Calculated properties

Crystal  Symmetry  Functional  Result
Y6MgSn2S14  P3  r²SCAN  calculated minimum vertical gap between the valence and conduction bands 2.26 eV; calculated electronic band gap E$_{g}$ with SOC included 2.25 eV
La4MgMo2O12  P-1  HSE  calculated minimum vertical gap between the valence and conduction bands 1.97 eV
Cd2SnGeAs4  I-4  HSE  calculated minimum vertical gap between the valence and conduction bands 0.41 eV; calculated electronic band gap E$_{g}$ with SOC included 0.33 eV; calculated lowest direct bandgap including spin-orbit interaction 0.33 eV
AgPdIrF6  P42nm  HSE  calculated minimum vertical gap between the valence and conduction bands 1.61 eV
Sr$_{4}$CeHfO$_{8}$  #10  HSE  calculated minimum vertical gap between the valence and conduction bands 4.34 eV; calculated electronic band gap E$_{g}$ with SOC included 4.21 eV; calculated lowest direct bandgap including spin-orbit interaction 4.29 eV
MgSn$_{2}$Br$_{6}$  #12  HSE  calculated minimum vertical gap between the valence and conduction bands 3.37 eV; calculated electronic band gap E$_{g}$ with SOC included 3.21 eV; calculated lowest direct bandgap including spin-orbit interaction 3.29 eV
Ba(N$_{3}$)Br  #11  r²SCAN  calculated minimum vertical gap between the valence and conduction bands 4.46 eV
CaAg$_{2}$PuCl$_{8}$  #10  HSE  calculated minimum vertical gap between the valence and conduction bands 1.16 eV